First-principles data

| Crystal | Case | Method | Remark | Result |
|---|---|---|---|---|
| α-Ge | complex formed by a substitutional C dopant and a substitutional S dopant, at the measured lattice, charge 0, atom: Ge with 1 C at 1.94 Å and 3 Ge at 2.46 to 2.51 Å, 1.9 Å from the defect | r2SCAN meta-GGA | - | ground-state Bader charge of Ge 0.46 e; change in Ge Bader charge relative to the perfect crystal 0.46 e |
| interstitial carbon close to the interface of Al2O3 with the (0001) face of 4H-SiC | 1.7 Å into the amorphous Al2O3 from interface 2, the C face, (000-1), of 4H-SiC against Al2O3, bonded to 1 Al + 2 O at charge 0, bonded to 2 Al + 1 O at charge -4, Fermi level at the VBM of 4H-SiC, against graphite | HISS | one site in one model; includes a wider rearrangement of the stack; involves a charge that breaks a bond of the interface's own; the defect moves or rebonds away from this site; not converged with the cell's size; not checked against measurements | defect formation energy in charge state -2 5.31 eV; defect formation energy in charge state -3 9.03 eV; defect formation energy in charge state -4 11.28 eV |